NaSbS2 in C2/m, +3% biaxial strain in the (001) plane, other dimensions held | PET-OMAD-S (machine-learned potential) | energy relative to the unstrained cell 11.41 meV/atom | mean in-plane stress, positive in tension 2.460 GPa
CuLaPb in P63mc, -0.75% biaxial strain in the (10-10) plane | PET-OMAD-S (machine-learned potential) | energy relative to the unstrained cell 0.801 meV/atom | mean in-plane stress, positive in tension -0.695 GPa
Mn4MoTi in F-43m, +1.6% biaxial strain in the (001) plane, other dimensions held | PBEsol | energy relative to the unstrained cell 10.47 meV/atom | mean in-plane stress, positive in tension 8.570 GPa
CrInPt2 in P4/mmm, -2.4% biaxial strain in the (001) plane | MACE-MPA-0 (machine-learned potential) | energy relative to the unstrained cell 10.76 meV/atom | mean in-plane stress, positive in tension -4.742 GPa
β-W, +2% uniaxial strain along [111] | EAM (force field) | energy relative to the unstrained cell 4.828 meV/atom | uniaxial stress, positive in tension 5.233 GPa
Co2Nb in P63/mmc, -3% biaxial strain in the (10-10) plane | PBEsol (remark: doubtful) | energy relative to the unstrained cell 34.49 meV/atom
Au2Ca3Sb4Zn2 in P-3m1, +1.2% biaxial strain in the (0001) plane | PET-MAD-S 1.6 (machine-learned potential) | energy relative to the unstrained cell 2.999 meV/atom | mean in-plane stress, positive in tension 1.572 GPa
Cs2S3Si in C2/m, +3% uniaxial strain along [100] | PET-OMat-S (machine-learned potential) | energy relative to the unstrained cell 2.012 meV/atom | uniaxial stress, positive in tension 0.598 GPa
Ba2O6SeZn in Fm-3m, -1.2% uniaxial strain along [001] | BEEF-vdW | energy relative to the unstrained cell 0.206 meV/atom | uniaxial stress, positive in tension -0.428 GPa
CNNaO in R3m, +2.4% biaxial strain in the (0001) plane, other dimensions held | SevenNet-0 (machine-learned potential) | energy relative to the unstrained cell 2.531 meV/atom | mean in-plane stress, positive in tension 1.042 GPa
N2Sr3 in C2/m, +3% uniaxial strain along [100], other dimensions held | PET-OMat-S (machine-learned potential) | energy relative to the unstrained cell 4.122 meV/atom | uniaxial stress, positive in tension 1.850 GPa
FeNi3S4 in P-43m, +3% biaxial strain in the (001) plane, other dimensions held | MACE-MPA-0 (machine-learned potential) | energy relative to the unstrained cell 11.66 meV/atom | mean in-plane stress, positive in tension 3.386 GPa
monoclinic Ba2BiO6Ta, +1.5% uniaxial strain along [001], other dimensions held | LDA | energy relative to the unstrained cell 2.800 meV/atom | uniaxial stress, positive in tension 3.845 GPa
AuBr6Cu in R-3, -1% biaxial strain in the (0001) plane | PET-OMat-S (machine-learned potential) | energy relative to the unstrained cell 0.251 meV/atom | mean in-plane stress, positive in tension -0.148 GPa
LaYO3 in P-6m2, -0.8% biaxial strain in the (0001) plane | MACE-MPA-0+D3(BJ) (machine-learned potential) | energy relative to the unstrained cell 1.780 meV/atom | mean in-plane stress, positive in tension -1.749 GPa
Hf12STe3 in P1, +2.4% biaxial strain in the (001) plane | CHGNet 0.3.0 (machine-learned potential) | energy relative to the unstrained cell 9.857 meV/atom | mean in-plane stress, positive in tension 3.021 GPa
In3Mg2 in R-3m, -1.5% biaxial strain in the (11-20) plane | r2SCAN (remark: doubtful) | energy relative to the unstrained cell 2.884 meV/atom
Ag in Im-3m, +3.6% uniaxial strain along [001] | MACE-MPA-0 (machine-learned potential) | energy relative to the unstrained cell -0.786 meV/atom | uniaxial stress, positive in tension -0.469 GPa
tetragonal Si3W5, -0.8% biaxial strain in the (110) plane | SevenNet-l3i5 (machine-learned potential) | energy relative to the unstrained cell 2.317 meV/atom | mean in-plane stress, positive in tension -3.200 GPa
CoFe14Mn in Cmmm, +1% uniaxial strain along [100], other dimensions held | PET-OMat-S (machine-learned potential) | energy relative to the unstrained cell 0.790 meV/atom | uniaxial stress, positive in tension 2.203 GPa
Sb2Se2Te in R3m, +0.75% shear strain between [11-20] and [1-100] | r2SCAN+D3(BJ) | energy relative to the unstrained cell 0.162 meV/atom | shear stress 0.239 GPa
Al2LaLi3 in P6/mmm, +1% uniaxial strain along [11-20] | HSE06 | energy relative to the unstrained cell -1.881 meV/atom | uniaxial stress, positive in tension -2.090 GPa
cubic Ge2In2O7, +1.2% uniaxial strain along [110] | PET-OMat-S (machine-learned potential) | energy relative to the unstrained cell 0.854 meV/atom | uniaxial stress, positive in tension 2.055 GPa
Al4GeRu6Si in C2/m, +1% uniaxial strain along [100] | SevenNet-0 (machine-learned potential) | energy relative to the unstrained cell 0.584 meV/atom | uniaxial stress, positive in tension 1.452 GPa
Ge2NiPt in Pm, +1.2% biaxial strain in the (100) plane | PET-OMat-S (machine-learned potential) | energy relative to the unstrained cell 2.512 meV/atom | mean in-plane stress, positive in tension 2.118 GPa
L10 FePt in P4/mmm, +1.5% shear strain between [110] and [001] | PET-OMat-S (machine-learned potential) | energy relative to the unstrained cell 1.043 meV/atom | shear stress 1.597 GPa
B2Mn5 in C2/c, +3% uniaxial strain along [010], other dimensions held | CHGNet 0.3.0 (machine-learned potential) | energy relative to the unstrained cell 7.080 meV/atom | uniaxial stress, positive in tension 7.447 GPa
fcc Al, +1.12% shear strain between [001] and [110] | PET-OMat-S (machine-learned potential) | energy relative to the unstrained cell 0.204 meV/atom | shear stress 0.351 GPa
Ag2CdGeSe3Te in Cm, +1% uniaxial strain along [100] | SOGGA | energy relative to the unstrained cell 0.351 meV/atom | uniaxial stress, positive in tension 0.438 GPa
blue gold (AuIn2), -1.5% biaxial strain in the (110) plane | LDA (remark: doubtful) | energy relative to the unstrained cell 1.923 meV/atom
CsCl-type InPd, -1.5% biaxial strain in the (111) plane | PET-OMAD-S (machine-learned potential) | energy relative to the unstrained cell 5.258 meV/atom | mean in-plane stress, positive in tension -3.303 GPa
O8Ru2TaV in Imm2, +2.4% biaxial strain in the (010) plane, other dimensions held | r2SCAN (remark: doubtful) | energy relative to the unstrained cell 22.91 meV/atom